When AuPd₄Sn in C2/m (+1.5% strain applied along the [001] axis) is calculated with DFT-HSE06 (remark: without LO-TO splitting), the highest zone-center phonon frequency is 198 cm⁻¹.
We ran DFT-PBEsol on Nb₂Ru₃Sc in P4/mmm (remark: without LO-TO splitting) and found that its highest zone-center phonon frequency is 278 cm⁻¹.
We ran DFT-r2SCAN on AgH₆IrKRb in F4̄3m (remark: without LO-TO splitting) and found that its highest zone-center phonon frequency is 2261 cm⁻¹.
When AlB₂N₂P in I4̄m2 (+1.5% strain applied along the [110] axis) is calculated with DFT-r2SCAN (remark: without LO-TO splitting), the highest zone-center phonon frequency is 949 cm⁻¹.
We ran DFT-PBEsol on Pb₅SnTe₆ in C2/m (remark: without LO-TO splitting) and found that its highest zone-center phonon frequency is 107 cm⁻¹.
We ran PBE0 on BBr₂MgO₃RbZn in R3 (lattice parameters set to KMgZnBO₃Br₂ values) (remark: without LO-TO splitting) and found that its highest zone-center phonon frequency is 1291 cm⁻¹.
When C₆H₄ClNO₂ in P1 (under an applied pressure of 2 GPa) is calculated with HSE06+D3(BJ) (remark: without LO-TO splitting), the highest zone-center phonon frequency is 3264 cm⁻¹.
We ran DFT-HSE06 on Ag₃FO₄S in P4̄3m (-2% strain applied along the [110] axis) (remark: without LO-TO splitting) and found that its highest zone-center phonon frequency is 1091 cm⁻¹.
We ran EAM (force field) on W3Mo3Pt2 in P-4m2 (remark: without LO-TO splitting) and found that its highest zone-center phonon frequency is 181 cm⁻¹.
When CN₂VW₂ in C2 (under an applied pressure of 15 GPa) is calculated with DFT-PBEsol (remark: without LO-TO splitting), the highest zone-center phonon frequency is 774 cm⁻¹.
We ran DFT-PBEsol on Al₂CaNi₃ in P6/mmm (under an applied pressure of 2 GPa) (remark: without LO-TO splitting) and found that its highest zone-center phonon frequency is 406 cm⁻¹.
When CaRu2P2 in I4/mmm (on the lattice of CaCo2P2) is calculated with PET-OMat-S (machine-learned potential) (remark: without LO-TO splitting), the highest zone-center phonon frequency is 429 cm⁻¹.
When S₄SeSn in P2/m is calculated with r2SCAN+rVV10 (remark: without LO-TO splitting), the highest zone-center phonon frequency is 352 cm⁻¹.
When PbCr2I6 in C2/m is calculated with r2SCAN+rVV10 (remark: without LO-TO splitting), the highest zone-center phonon frequency is 218 cm⁻¹.
We ran DFT-HSE06 on AgCd₂Sc in Fm3̄m (+1.6% biaxial (111) strain at constant perpendicular cell length) (remark: without LO-TO splitting) and found that its highest zone-center phonon frequency is 202 cm⁻¹.
We ran DFT-PBEsol on LiBaSb in P-6m2 (remark: without LO-TO splitting) and found that its highest zone-center phonon frequency is 354 cm⁻¹.
When SrMg2H6 in P4/mmm (at 16 GPa) is calculated with DFT-PBEsol (remark: without LO-TO splitting), the highest zone-center phonon frequency is 2323 cm⁻¹.
We ran PET-OMat-S (machine-learned potential) on Al₂Co in Cmcm (remark: without LO-TO splitting) and found that its highest zone-center phonon frequency is 441 cm⁻¹.
When PdPtS₈Sn₂ in P1̄ is calculated with rVV10 (remark: without LO-TO splitting), the highest zone-center phonon frequency is 317 cm⁻¹.
When Au₂CuTa₄ in Cmmm (lattice parameters set to Ta₄CuNi₂ values) is calculated with DFT-PBEsol (remark: without LO-TO splitting), the highest zone-center phonon frequency is 384 cm⁻¹.
We ran DFT-PBEsol on PtNi2Pb in I-4m2 (remark: without LO-TO splitting) and found that its highest zone-center phonon frequency is 189 cm⁻¹.
When AuNb₇ in P4/mmm (under an applied pressure of 8 GPa) is calculated with DFT-r2SCAN (remark: without LO-TO splitting), the highest zone-center phonon frequency is 258 cm⁻¹.
We ran DFT-r2SCAN on Cd₂HgSTe₂ in Imm2 (remark: without LO-TO splitting) and found that its highest zone-center phonon frequency is 233 cm⁻¹.
When RbS₄Sb₂Tl in C2 is calculated with MACE-MPA-0 (machine-learned potential) (remark: doubtful: it relaxed to a cell whose proportions differ from the given one's by over 8%; without LO-TO splitting), the highest zone-center phonon frequency is 316 cm⁻¹.